Simulation summary

KSb₄F₁₃ [I4̄] | DFT (r2SCAN) | maximum polar-mode LO frequency ωLO: 583 1/cm
MnGa4O8 [C2/m] | r2SCAN+U and HSE06 | maximum polar-mode LO frequency ωLO: 807 1/cm
clinopyroxene CaMnSi₂O₆ | PBEsol+U | maximum polar-mode LO frequency ωLO: 1099 1/cm
TmP5 [P21/m] | DFT (r2SCAN) | maximum polar-mode LO frequency ωLO: 487 1/cm
BaSrAg₂S₂F₂ [P4mm] | DFT (r2SCAN) | maximum polar-mode LO frequency ωLO: 366 1/cm
K2ZnBr4 [P21] | r2SCAN and r2SCAN+rVV10 | maximum polar-mode LO frequency ωLO: 240 1/cm
CuAu-ordered CuAlSe2 [P-4m2] | r2SCAN and r2SCAN+rVV10 | maximum polar-mode LO frequency ωLO: 388 1/cm
BaSrMgAs₂ [Cmc2₁] | r2SCAN and r2SCAN+rVV10 | maximum polar-mode LO frequency ωLO: 294 1/cm
Zr2Pt2AlSb [I-42d] | DFT (r2SCAN) | maximum polar-mode LO frequency ωLO: 301 1/cm
BaMn2O4(O2)2 [Fddd] | r2SCAN and HSE06 | maximum polar-mode LO frequency ωLO: 1150 1/cm
FeAs₄ [C2/m] | DFT (r2SCAN) | maximum polar-mode LO frequency ωLO: 333 1/cm
GaTiF₆ [P1̄] | r2SCAN+U and HSE06 | maximum polar-mode LO frequency ωLO: 691 1/cm
Bi(BF₄)₃ [P6₃/m] | DFT (r2SCAN) | maximum polar-mode LO frequency ωLO: 1316 1/cm
BaGa₂Se₄ [Cccm] | r2SCAN and r2SCAN+rVV10 | maximum polar-mode LO frequency ωLO: 279 1/cm
Ca₄IrO₆ [R3̄c] | PBEsol+U | maximum polar-mode LO frequency ωLO: 598 1/cm
NiCoGeO₄ [Imma] | r2SCAN+U and HSE06 | maximum polar-mode LO frequency ωLO: 770 1/cm